Computed values

Within DFT-PBEsol, orthorhombic TcPd2PtO6 (Cmmm, no. 65) is found to have a lowest zone-center optical phonon frequency (negative if imaginary) of 101.7 cm-1.

monoclinic Si4GeSn3 (P2, no. 3) (uniaxial strain ε = -1.2% along [001]) was studied in DFT-r2SCAN, where its lowest zone-center optical phonon frequency (negative if imaginary) equals 59.05 cm-1.